Computed values

A Zn atom (bonded to 5 O at 1.92 to 2.30 Å) in a-InGaZnO$_4$ cooled at a rate of 270 × 10¹² K/s (quenched, defect-free, sample ID 4) was studied in LAK on r2SCAN geometries (remark: such values missed their lab check; a learned potential made the glass), where its nuclear quadrupole coupling constant C_Q of ⁶⁷Zn equals -31.6 MHz.